First-principles data

Task: estimate the DFT (r2SCAN) result for tetragonal MgAg2SnS4 (space group P-42m).
Answer: formation energy -0.66 eV/atom

Q: What does rVV10 give for Mg3La3Pt2Pd (space group P-62m) (remark: doubtful: it includes the strain energy of another functional's geometry)?
A: The formation energy is -0.82 eV/atom.

Q: What does MACE-MPA-0 (machine-learned potential) give for tetragonal CaMgSb (space group I4/mmm)?
A: The formation energy is -0.70 eV/atom.

Q: What does hybrid DFT (HSE06) give for orthorhombic Sr4Al5Ga (space group Amm2)?
A: The formation energy is -0.27 eV/atom.

Task: estimate the DFT (r2SCAN) result for rhombohedral Lu3Fe2Co6Ni (space group R-3m).
Answer: formation energy -0.20 eV/atom

Q: What does DFT-PBEsol give for tetragonal Pt5Ni4Cu (space group P4/mmm)?
A: The formation energy is -0.10 eV/atom.

Task: estimate the SCAN result for tetragonal LaCo2B2 (space group I4/mmm) (remark: doubtful: it includes the strain energy of another functional's geometry).
Answer: formation energy -0.46 eV/atom

Task: estimate the DFT (r2SCAN) result for cubic Ba2UCdO6 (space group Fm-3m).
Answer: formation energy -2.95 eV/atom

Q: What does PET-OMat-S (machine-learned potential) give for tetragonal Li8Hg (space group I4/mmm)?
A: The formation energy is -0.13 eV/atom.

Q: What does PBEsol+D3 give for rhombohedral Cu2TeBr6 (space group R-3) (remark: doubtful: it includes the strain energy of another functional's geometry)?
A: The formation energy is -0.51 eV/atom.

Task: estimate the DFT-PBEsol result for tetragonal Sr4Cr2C (space group I41/amd) (remark: not the ground state).
Answer: formation energy 0.81 eV/atom

Task: estimate the DFT-PBEsol result for monoclinic Mn13Co2 (space group C2/m) (remark: doubtful).
Answer: formation energy -0.01 eV/atom